{"compound": "hydroxylated (-111) face of monoclinic-phase HfO2 bearing 2.3 terminal and 2.3 bridging OH groups per square nanometer", "system": "O atom (bonded to C, and to Hf of the surface) of intact adsorbed MeCHO, adsorbed at a surface density of 0.76 × 10¹⁴ per cm²", "method": "HSE06 ΔSCF on r2SCAN+rVV10 geometries", "remark": "its lab check passed, but had no case like this; a bond of the surface opens", "core-level O 1s binding energy (from the vacuum level of the adsorbate-free surface, calibrated to one measured line) [eV]": 535.65, "core-level O 1s binding-energy shift (relative to the substrate's own line) [eV]": 0.46}